DFT results

Task: estimate the SG4 result for AlB4NSb4 in R3m (at 5 GPa) (remark: doubtful: it relaxed to a cell whose proportions differ from the given one's by over 8%).
Answer: volume 16.2 Å^3/atom

Task: estimate the DFT (r2SCAN) result for BaCu2Se4 in I41/a.
Answer: volume 26.6 Å^3/atom

Task: estimate the hybrid DFT (HSE06) result for TiNiCu4Al2 in Pmmm (+2% biaxial strain in the (010) plane).
Answer: density of states within about 0.2 eV of the Fermi energy 0.412 states/eV per atom

Q: What does MACE-MPA-0 (machine-learned potential) give for FeNi₄Cu₃ in P4/mmm, #123?
A: The lowest zone-center optical phonon frequency (negative if imaginary) is 77.18 cm-1.

Task: estimate the HSE06+D3 result for hafnium triselenide in P2₁/m, #11 (+1.5% strain along [010], no Poisson relaxation).
Answer: calculated lowest direct bandgap 1.462 eV, ΔE vs. the undeformed cell 2.472 meV/atom and uniaxial stress σ (positive in tension) 1.987 GPa

Q: What does DFT (LDA) give for Zr₂ZnAl in P4/mmm, #123?
A: The bulk modulus K is 121 GPa.

Q: What does DFT (r2SCAN) give for Cd3ZnSe2Te2 in R3m?
A: The heat of formation is -0.64 eV atom⁻¹.

Task: estimate the rev-vdW-DF2 result for Bi₄In₄Se₈TeS₃ in Pm, #6.
Answer: calculated band gap 0.33 eV